Simulation summary

- clean Si₀.₂₅Ge₀.₇₅(001)-2×1 slab, band of the symmetric Ge-H stretch of GeH3 bonded to Si (one mode per cell) at the reacting site after the step GeH4(g) → GeH3* + H* (at the two atoms of one dimer (bare Si and bare Si)), 2.5 nm² per periodic cell: r2SCAN+rVV10 (remark: not checked against measurements; the product may have lower forms) infrared intensity (per cell, field normal to the surface) 16 km/mol
- Ni substituting for Al at the Σ3 (111)[11̄0] symmetric tilt grain boundary in CsCl-type RuAl, 1.62 solutes per nm² of boundary: r²SCAN shortest Ni-Ru distance 2.47 Å, shortest Ni-Al distance 3.03 Å, Bader charge of the Ni solute 0.03 e, expansion normal to the boundary, relative to the clean one -0.03 Å, magnetic moment of the Ni solute -0.02 μB
- c-BN, Ni substitutional on B, charge -1, spin 1, about Cs symmetry, nucleus: B with 4 N at 1.51 to 1.59 Å, 2.58 Å from the atom with the most spin, mean of 2 alike: r2SCAN on HSE06 geometries (remark: in a test radical the isotropic part was over 25% off the all-electron value) isotropic ¹¹B hyperfine coupling a -2.12 MHz, axial ¹¹B hyperfine coupling b (A∥ = a + 2b) 1.13 MHz
- the aqueous oxidation of the Si-C bond of Si(OH)F2-CH2SiH3 (a cluster model of SiC or SiCO) by H2SO5, 3 further explicit waters, etchant at 1 mol/L, its parts already together, an alternative to the lowest path found, multistep oxidation: PBE0-D3(BJ)/SMD//B3LYP-D4 (remark: this method missed its lab check) Gibbs energy barrier at 25 °C (largest rise from the reactants or any minimum reached first) 123.6 kJ/mol